r²SCAN+rVV10 run on unpassivated clean GaSb(110) surface, neutral Te atom on Sb's site, 1.58 nm² cell finished: Te Bader charge, top atomic layer = -0.53 e, Bader charge of the Te atom in the second atomic layer = -0.54 e, third-layer Te Bader charge = -0.55 e, QTAIM charge of the Te atom in the fourth atomic layer = -0.54 e, Bader charge of the Te atom in the sixth atomic layer = -0.54 e